ScIn3S6 (R3) / r2SCAN / magnetization M: 0.00 μB/atom
Sc5GeSe5(010) surface (C2/m) / r2SCAN (remark: on (010), N next to Sc, H to Ge and Sc) / r2SCAN activation energy for dissociation of adsorbed NH3: 1.33 eV / DFT-r2SCAN reaction barrier for NH3 dissociation starting from the free molecule and clean surface: 0.22 eV / r2SCAN dissociative adsorption energy of NH3 (adjacent fragments): -0.15 eV / E_TS(NH3 dissociation, r²SCAN): 0.22 eV
Pt2Ge (I4/mmm) / r2SCAN / modulus of elasticity in shear: 56 GPa / modulus of elasticity: 154 GPa
ordered GeSe1.5S0.5 (I212121) / r2SCAN+rVV10 / cell volume per atom: 25.4 Å³ per atom
magnesium thioaluminate (MgAl2S4) (R-3m) / r2SCAN+rVV10 / magnetization M: 0.00 μB/atom
Li3Ta8Co8Ga3Sn5 (R3m) / TASK / calculated smallest vertical gap minus fundamental gap at the TASK level: 0.00 eV
CaScGe(001) surface (P4/nmm) / r2SCAN / vacuum work function: 2.05 eV
LiAl(CO3)2(0001) surface (R-3) / band alignment in G0W0 (on r2SCAN's bands) / ionisation energy of the most stable surface (G₀W₀): 8.69 eV / one-shot GW electron affinity at the most stable facet: -0.01 eV
BaSr2Fe2O6 (I4/mmm) / r2SCAN+U / modulus of elasticity in shear: 54 GPa / modulus of elasticity: 140 GPa
Ti2MoB4C (R3m) / r2SCAN / cell volume per atom: 8.9 Å³ per atom
Ca2Os3Rh (P63/mmc) / r2SCAN / cell volume per atom: 17.7 Å³ per atom
K8Ba8BiNb7S32 (Pm) / HSEsol / crystallographic density D_x: 3.45 g cm⁻³ / energy relative to competing phases: 30 meV per atom
K9Hg5TlTe5 (P1) / G0W0@r2SCAN (with r2SCAN's spin-orbit coupling added) / minimum vertical band gap from one-shot GW with spin-orbit coupling: 2.08 eV / calculated offset of the smallest direct gap above the band gap in G0W0 with SOC: 0.18 eV
MnGeO4 (Cmmm) / r2SCAN+rVV10 / max. atomic moment: 2.45 μ_B / saturation magnetization: 0.00 T / energy of the lowest non-ferromagnetic order relative to the ferromagnetic state: -11 meV per magnetic atom
CaUO4 (Cmmm) / HSE06 / calculated E_g^dir: 3.83 eV
WBSe3 (P-3m1) / rev-vdW-DF2 / crystallographic density D_x: 7.61 g cm⁻³ / energy relative to competing phases: 6 meV per atom